{"compound": "titanium substituted for silicon at the coincidence interface between silicon-terminated CoSi2(111) and nitrogen-terminated WC-structured TaN(0001)", "system": "solute coverage 1 atom per 0.86 nm², 7:12 coincidence cell, 10.9° rotation, TaN strained -2.2% and -2.2%", "method": "r2SCAN meta-GGA", "remark": "not checked against measurements; an idealized interface, with no sites tried inside the TaN; a lower structure may exist; the clean interface may be only metastable; the conductor would break within itself first; the fracture surfaces are metastable", "E_seg^FS, substitutional solute from bulk CoSi2 to the CoSi2 fracture surface (negative = bound) [eV]": -0.29}
{"compound": "Cu substituting for Co at the coincidence interface of Si-terminated CoSi2(111) with Ru(0001)", "system": "one solute atom per 0.86 nm², matched at 7:13 surface cells, rotated by 5.2°, Ru strained by 2% and 2%", "method": "r2SCAN meta-GGA", "remark": "not checked against measurements; an idealized interface, with no sites tried inside the Ru; the conductor would break within itself first", "E_seg^FS, substitutional solute from bulk CoSi2 to the CoSi2 fracture surface (negative = bound) [eV]": -0.59}
{"compound": "C substituting for Si at the coincidence CoSi2–bilayer graphene interface (Si-terminated CoSi2(111))", "system": "1.10 nm² per solute atom, 3:7 coincidence of surface unit cells, 10.9° in-plane rotation, strain in graphene of 0.1% and 0.1%", "method": "r2SCAN+rVV10", "remark": "not checked against measurements; an idealized interface, with no sites tried inside the graphene", "E_seg^FS, substitutional solute from bulk CoSi2 to the CoSi2 fracture surface (negative = bound) [eV]": -0.73}